r2SCAN meta-GGA gives CaNi$_2$Cr$_2$O$_8$ (space group P1) a largest atomic spin magnetic moment of 1.650 μ_B. DFT-LDA gives NiAs-type manganese monoselenide (space group P6$_3$/mmc) a largest atomic spin magnetic moment of 3.927 μ_B. DFT (PBEsol) predicts that MnNiF$_4$ (space group Cmmm) (-0.8% [100] uniaxial strain) has a largest atomic spin magnetic moment of 4.330 μ_B, a total energy per atom referenced to zero strain of 0.498 meV atom⁻¹ and an applied uniaxial stress (σ > 0 for tension) of -1.249 GPa. PBE+U predicts that Na$_2$VMo$_2$O$_8$ (space group P$\bar{1}$) has a largest atomic spin magnetic moment of 2.620 μ_B.